Simulation summary

Q: What does ωB97M-V/SMD//B3LYP-D4 with no outer waters give for aqueous [Ce(SO4)(H2O)7]⁺ (dodecahedral, doublet, ligand bound by 1 sulfuryl O; ligand, in any protonation state: sulfate)?
A: The Wiberg bond order from Ce to the ligand's sulfuryl O is 0.51, the smallest Ce–O(water) Wiberg bond index (WBI) is 0.27 and the max Wiberg BO for Ce–aqua bonds is 0.32.

Q: What does optB88-vdW//rev-vdW-DF2 give for the reaction Mo(acac)3(g) + 7/3 BH3(g) → Mo(s) + 7/3 BH2OC(CH3)(CHC(CH3)(O))(g) + 4/3 C2H4(g) + 2/3 CO2(g) + 5/6 H2(g) (acac: acetylacetonate) (remark: this method missed its lab check, putting depositions too far uphill)?
A: The ΔE_rxn (electronic) is -2.40 eV, the reaction Gibbs energy at 200 °C with all gaseous species at partial pressures of 1 bar is -3.64 eV, the reaction Gibbs energy at 300 °C with all gaseous species at partial pressures of 1 bar is -3.90 eV and the reaction Gibbs energy at 400 °C with all gaseous species at partial pressures of 1 bar is -4.16 eV.

Task: estimate the HSE06 (partly with r²SCAN force constants) + T-matrix and Boltzmann transport result for O on P's site in zinc-blende BP (F-43m) (charge -1, O relaxed off the site, no free-carrier scattering, 1e20 defects/cm³) (remark: the same calculation in r2SCAN missed its lab check on dopants that give free carriers; from a small supercell, whose images affect the defect strongly).
Answer: mean rate of pure mass-difference scattering of phonons by defects at 1.5 THz 0.0077 ns⁻¹, mean rate of pure mass-difference scattering of phonons by defects at 2 THz 0.024 ns⁻¹, mean rate of pure mass-difference scattering of phonons by defects at 3 THz 0.13 ns⁻¹, mean rate of pure mass-difference scattering of phonons by defects at 4 THz 0.41 ns⁻¹, mean rate of pure mass-difference scattering of phonons by defects at 6 THz 2.5 ns⁻¹ and mean rate of pure mass-difference scattering of phonons by defects at 8 THz 12 ns⁻¹

Task: estimate the r²SCAN-D4//ωB97X-D3(BJ) result for the gas-phase dissociative ionization e⁻ + Ag(MeCp) → Ag⁺ + MeCp + 2 e⁻ (remark: not checked against measurements).
Answer: Eth (thermochemical, 0 K) 9.16 eV

Task: estimate the harmonic transition-state theory on optB88-vdW//rev-vdW-DF2 result for CH3CH2CH2_ad → CH3CHCH2_ad + H_ad on PtSi (011) (Si-terminated, axes b < a < c) (remark: the same calculation in rev-vdW-DF2 missed its lab check on barriers).
Answer: log10 kf(200 °C) in s⁻¹ 0.5, log10 kf(300 °C) in s⁻¹ 2.6, log10 kf(400 °C) in s⁻¹ 4.2 and lg(k_rev/s⁻¹) at 300 °C, site-normalised, unit coverages 1.7

Task: estimate the r²SCAN on r²SCAN+rVV10 geometries result for a free-standing (111) slab of cubic (Fm-3m) HfO2 with 5 cation layers (in-plane lattice relaxed, with areas as cut, bare, held to its symmetry) (remark: not checked against measurements; keeps its phase only while its symmetry is held).
Answer: E_surf (mean of both faces) 0.97 J m⁻², ΔE vs. bulk monoclinic (P21/c) 499.3 meV per cation and magnitude of the vacuum-level step across the film 0.00 eV

Q: What does r²SCAN with spin–orbit coupling give for iridium (Ir) (geometry optimized at the r²SCAN level)?
A: The ρλ at constant λ is 3.94 ×10⁻¹⁶ Ω m².

Task: estimate the r2SCAN result for a Zn atom (bonded to 4 O at 1.91 to 2.07 Å) in amorphous InGaZnO_x (In/Ga/Zn molar ratio 1/3/2) (quenched sample no. 7, free of defects) (remark: such values missed their lab check; a learned potential made the glass).
Answer: ⁶⁷Zn NQCC (C_Q) 24.3 MHz and asymmetry parameter η of the electric field gradient tensor 0.20

Q: What does LC-ωPBE-D3(BJ)/SMD//B3LYP-D4 give for Si–Ge bond oxidation in SiH2(OH)-Ge(GeH3)3 (SiGe model cluster) by aqueous HO2⁻ (3 extra explicit H2O, [etchant] = 1 M, multistep oxidation pathway) (remark: this method missed its lab check)?
A: The ΔG of the reactant complex vs. separated reactants (25 °C) is -4.6 kJ/mol, the G(TS1) − G(separated reactants) for Si–O formation at 25 °C is 26.7 kJ/mol, the Gibbs energy of the addition intermediate at 25 °C measured from the isolated reactants is 9.1 kJ/mol, the Gibbs free energy of TS2 (Ge–O bond formation, Si–Ge and O–O bond cleavage, H transfer) relative to the separated reactants at 25 °C is 42.2 kJ/mol and the free energy of the product complex with respect to the isolated reactants at 25 °C is -438.7 kJ/mol.

Task: estimate the harmonic transition-state theory on rev-vdW-DF2 result for Cl atom transfer from adsorbed CH3Cl to the Si-terminated C54-TiSi2(111) surface, leaving CH3* (remark: this method missed its lab check on barriers).
Answer: log10 kf(200 °C) in s⁻¹ 4.2, log10 kf(300 °C) in s⁻¹ 5.7, log10 kf(400 °C) in s⁻¹ 6.8, lg(k_rev/s⁻¹) at 300 °C, site-normalised, unit coverages -5.1 and log10 of the reaction probability per gas-surface collision at 300 °C -7.1

Task: estimate the r²SCAN-D4//ωB97X-D3(BJ) result for the gas-phase dissociative ionization e⁻ + ZnMe(CH2Ph) → ZnMe⁺ + CH2Ph + 2 e⁻ (remark: not checked against measurements).
Answer: Eth (thermochemical, 0 K) 9.83 eV

Q: What does r²SCAN+rVV10 give for the etch reaction GaF3(s) + HNMe2(g) → GaF2(NMe2)(g) + HF(g) of bulk GaF3 (R-3c)?
A: The total reaction energy per atom removed is 3.16 eV.

Task: estimate the rev-vdW-DF2//r²SCAN+rVV10 result for the reaction RuCp2 → C10H9Ru* + H* (by C-H scission, with the H going to the surface's N; RuCp2 = bis(cyclopentadienyl)ruthenium) at a full inhibitor layer of acetic acid (bound by AcOH → C2H3O2* + ½ H2; 5.6 per nm²) on pristine (100) surface of TiN (1.78 nm² supercell) (remark: not checked against measurements; a higher saddle may lie on the way).
Answer: transition-state energy relative to the separated reactants 3.19 eV, activation barrier relative to the adsorbed state 3.60 eV and transition-state energy difference between the inhibited and uninhibited surfaces (inhibited − uninhibited, each at its best site) 2.78 eV

Q: What does HSE06 give for YWC2 (#62) (r²SCAN geometry, b < a < c setting)?
A: The ballistic-limit conductance per cross-sectional area, current crossing the (001) plane is 0.341 ×10¹⁵ S/m², the ballistic-limit conductance per cross-sectional area, current crossing the (100) plane is 0.241 ×10¹⁵ S/m², the ballistic-limit conductance per cross-sectional area, current crossing the (010) plane is 0.390 ×10¹⁵ S/m², the ballistic-limit conductance per cross-sectional area, current crossing the (110) plane is 0.362 ×10¹⁵ S/m², the ballistic-limit conductance per cross-sectional area, current crossing the (101) plane is 0.281 ×10¹⁵ S/m² and the ballistic-limit conductance per cross-sectional area, current crossing the (011) plane is 0.383 ×10¹⁵ S/m².

Task: estimate the r²SCAN+rVV10 result for one CH4 molecule in amorphous hydrogenated silicon carbonitride (a-SiCN:H) containing 39 at.% hydrogen (Si36N22C28H54 model) (in the transition state at the diffusion bottleneck of one model cell, within a ring of 12 silicon, 5 carbon and 7 nitrogen atoms, centred 1.4 Å from the nearest atom of the undistorted glass, with a closest contact of 1.85 Å between H and H) (remark: the glass is a bond-switching model).
Answer: net molecular charge (Bader) -0.02 e, maximum intramolecular bond length d_max 1.092 Å, maximum atomic displacement of the glass 1.24 Å and glass strain energy 0.94 eV

Task: estimate the r²SCAN-D4/SMD//B3LYP-D4 with no outer waters result for the formation of [Hf(C2H4NO2)(OH)3(H2O)2] and H2O from [Hf(OH)4(H2O)2] and C2H5NO2 in aqueous solution (ligand, in any protonation state: acetohydroxamate) (remark: not checked against measurements, and ωB97M-V/SMD's mean absolute error on binding constants is 8.1 log units).
Answer: log K at 25 °C 6.2